Simulation summary

When Sc$_{5}$Pd$_{4}$Al [P4/mmm] is calculated with GGA-PBEsol, the volume is 18 Å³/atom.

We ran r²SCAN on Va$_\text{Sb}^{×}$ (site 2 of 2) in InAl$_{3}$As$_{2}$Sb$_{2}$ [R3m] (32-atom cell) and found that its mean outward shift of the defect site's first shell of neighbours is -0.169 Å and its largest shift of a host atom is 0.197 Å.

We ran PBEsol+D3 on a free-standing 2D crystal of CdAt$_{2}$ [R-3m] (3 layers) and found that its calculated smallest direct gap is 1.572 eV.

We ran r²SCAN on Va$_\text{O}^{×}$ in 2H-AgNiO$_{2}$ [P6$_{3}$/mmc] (32-atom cell) and found that its mean outward shift of the defect site's first shell of neighbours is -0.069 Å.

We ran MACE-MPA-0 (machine-learned potential) on La3GaO [C2/m] and found that its lowest optical phonon at the zone centre (negative if imaginary) is 31.82 cm⁻¹.

We ran r2SCAN+D3(BJ) on Ti$_\text{In}$ in thortveitite-type In$_{2}$Si$_{2}$O$_{7}$ (1 in 8) and found that its substitution energy is -2.8 eV.

We ran r²SCAN on La$_{2}$Ni$_{3}$GaGe$_{4}$ [P-4m2] and found that its lattice constant a is 4.200 Å and its lattice constant c is 10.01 Å.

When the (110) surface plane of PdPt$_{3}$Ge$_{2}$ [Pmc2$_{1}$] (9.9 Å film) is calculated with HISS (remark: doubtful: it includes the strain energy of another functional's geometry), the surface energy is 1.4 J/m2.

We ran HSE on HgGa$_{2}$Se$_{2}$ [C2/m] and found that its calculated smallest direct gap is 1.920 eV and its hole mass (harmonic mean over directions) is 0.295 m_e.

We ran rMS-RPBEl on O$_\text{B}$ in CrB-type NiB (12.5% O) and found that its density of states within about 0.4 eV of the Fermi level is 0.376 states/eV per atom.

When the (100) surface plane of MoPd$_{3}$ [I4/mmm] (5.7 Å film) is calculated with DFT-LDA, the density of states within about 0.2 eV of the Fermi level is 1.275 states/eV per atom.

When the (11-20) surface plane of KPtF$_{6}$ [R-3m] (7.6 Å film) is calculated with HSE, the calculated band gap is 0.0 eV.

We ran r²SCAN on the (110) surface of SrPt2In2 [C2/m] (12.1 Å film) and found that its surface energy is 1.0 J/m2.

When Ru$_\text{V}^{×}$ in VRu$_{3}$Si$_{2}$ [P4/mmm] (24-atom cell, from the pure elements) is calculated with PET-OMat-S (machine-learned potential), the formation energy is 1.0 eV.

When the (001) surface plane of ScNbB$_{3}$ [Cmcm] (10.9 Å film) is calculated with optPBE-vdW, the work function is 4.0 eV.

We ran r²SCAN on Zr$_\text{Hf}$ in HfTa$_{5}$C$_{6}$ [P-3m1] (1 in 4) and found that its lattice constant a is 3.177 Å, its lattice constant c is 15.55 Å, its mean distance from the doped site to its 6 nearest neighbours is 2.308 Å and its change in volume per atom is 0.183 %.